First-principles data

When the band of the N-H stretch of hydrogen-bonded NH bonded to two Si (one mode per cell) at the reacting site after the step Ru(dmbd)(CO)3 → Ru(dmbd)(CO)2* + CO (dmbd = 2,3-dimethylbutadiene) on β-Si3N4(0001) surface terminated with 6.0 NH2 and 6.0 NH per nm² (cell area 1.5 nm²) is calculated with r2SCAN+rVV10 (remark: such values missed their lab check in r2SCAN+rVV10; the product may have lower forms; rough for a hydrogen-bonded group), the Morse-corrected vibrational frequency is 3357 1/cm.
We ran r2SCAN+rVV10 on the band of the O-H stretch of weakly hydrogen-bonded OH bonded to Si (one mode per cell) at the reacting site before the step O-SiH2I* + H2O → O-SiH2(OH)* + HI (earlier: SiH2I2 binds at O-H and loses I as HI) on hydroxylated α-cristobalite SiO2(101) (single silanols, 4.9 OH/nm²) (cell area 1.6 nm²) (remark: such values missed their lab check in r2SCAN+rVV10; rough for a hydrogen-bonded group) and found that its Morse-corrected vibrational frequency is 3490 1/cm.